Computed values

Q: What does DFT (r2SCAN) give for orthorhombic BCoMn in Amm2?
A: The formation energy from the elements is -0.28 eV/atom.

Q: What does r2SCAN+U give for triclinic Ba2CrF6 in P-1?
A: The crystal density is 5.25 g/cm³.

Task: estimate the optB86b-vdW result for triclinic Cs3STeTl in P-1.
Answer: magnetic moment 0.00 μB/atom

Task: estimate the hybrid DFT (HSE06) result for Sr2BiO2(AsO4) in Cmc21.
Answer: computed Eg^dir 4.31 eV

Task: estimate the r2SCAN+U+rVV10 result for β-titanous chloride in P6_3/mcm.
Answer: energy gain of the most stable altermagnetic configuration over the lowest non-altermagnetic one -0.1 meV per magnetic atom, avg. altermagnetic splitting ΔE_avg 0.005 eV and largest altermagnetic band splitting 0.02 eV

Task: estimate the HSE06, on r2SCAN+rVV10's cells result for vacancy-ordered double perovskite Cs2I6Pd.
Answer: dE_g/dP (HSE06) -214.2 meV per GPa

Task: estimate the DFT (r2SCAN) result for monoclinic NaO6Si2Yb in C2/c.
Answer: crystal density 4.71 g/cm³, formation energy with respect to competing phases -7 meV per atom and cohesive energy (E_coh) 6.00 eV/atom

Task: estimate the DFT (r2SCAN) result for hexagonal Sn4Ti5 in P6_3/mcm.
Answer: maximum local magnetic moment 0.50 Bohr magnetons, μ_0M_s 0.06 T, magnitude of the spin polarisation of the Fermi-level density of states 15 % and energy of the lowest non-ferromagnetic order relative to the ferromagnetic state 4 meV per magnetic atom

Q: What does hybrid DFT (HSE06) give for Pd3Se3SCl2 in Cm?
A: The computed Eg^dir is 1.38 eV.

Task: estimate the DFT (r2SCAN) result for hexagonal CdGaLu in P6_3mc.
Answer: formation energy from the elements -0.48 eV/atom

Task: estimate the r2SCAN+U result for triclinic CoF6Mn2 in P-1.
Answer: formation energy from the elements -2.71 eV/atom

Task: estimate the hybrid DFT (HSE06) result for trigonal potassium germanium fluoride.
Answer: computed energy gap 8.63 eV

Task: estimate the an optimally tuned hybrid (PBE-based, with a spin-orbit correction) result for monoclinic BiCdIO2 in P2_1/m.
Answer: offset of the lowest direct gap above the band gap, calculated with the optimally tuned hybrid 0.19 eV

Task: estimate the DFT (PBEsol) result for orthorhombic F2O3Ti2 in Cmmm (compare: mixture).
Answer: PBEsol equilibrium volume 12.66 Å³/atom and E_form at the PBEsol level -3.217 eV/atom

Q: What does DFT (r2SCAN) give for monoclinic CuMnY in C2/m?
A: The crystal density is 5.89 g/cm³, the cohesive energy (E_coh) is 3.86 eV/atom and the density of states at the Fermi level is 0.83 per eV per atom.

Q: What does r2SCAN+U give for monoclinic F6KVW in Cm?
A: The magnetic moment is 0.00 μB/atom.

Q: What does r2SCAN with spin-orbit coupling give for rhombohedral Pb4SeTe3 in R3m?
A: The valence-band-edge spin splitting calculated with r²SCAN is 14 meV, the valence-band-edge Rashba constant calculated with r²SCAN is 1.72 eV Å, the fraction of the valence-band-edge spin texture along a single axis (r2SCAN) is 50 %, the overall proportion of VBM spin polarization along one axis from r2SCAN is 50 % and the r2SCAN spin splitting at the conduction band minimum is 11 meV.

Task: estimate the DFT (r2SCAN) result for hexagonal CaHfS2 in P6_3/mmc.
Answer: computed energy gap 0.19 eV

Task: estimate the DFT (r2SCAN) result for tetragonal AlCo3Ga2 in P4/mmm.
Answer: magnetic moment 0.00 μB/atom

Task: estimate the r2SCAN+rVV10 result for monoclinic C4CuN3 in C2/c.
Answer: average volume per atom 13.5 Å³/atom

Q: What does DFT (r2SCAN) give for rhombohedral Al8CoNi4 in R-3m?
A: The average volume per atom is 13.8 Å³/atom.

Q: What does DFT (r2SCAN) give for tetragonal ferrosoferric oxide (Fe3O4) in I4_1md?
A: The maximum local magnetic moment is 3.56 Bohr magnetons, the μ_0M_s is 0.64 T, the magnitude of the spin polarisation of the Fermi-level density of states is 100 % and the energy of the lowest non-ferromagnetic order relative to the ferromagnetic state is -244 meV per magnetic atom.
In the lab, Fe3O4 (Fd-3m) shows an ordered moment of 3.6 μB (single crystal, for Fe, 298 K, B (octahedral) site, possibly 1.2% Ti, room temperature uncertain) and a saturation magnetisation of 0.603 T (bulk value).

Task: estimate the DFT (r2SCAN) result for hexagonal PSbTi2 in P6_3/mmc.
Answer: bulk elastic modulus 121 GPa

Q: What does r2SCAN+U give for LiCrCl2F in Pmmm?
A: The formation energy from the elements is -1.69 eV/atom.